DFT results

| compound | case | theory | remark | potential jump in a 2 V/nm applied perpendicular field [mV] |
|---|---|---|---|---|
| a 3-layer stack of WS2 in AbA BcB CaC stacking | sites lettered from the bottom, anions in capitals, in an applied vertical field D/ε0, positive upward, atoms held fixed, steps are vacuum above minus below, without the applied field's own drop | LDA | not checked against measurements | 2945.8 |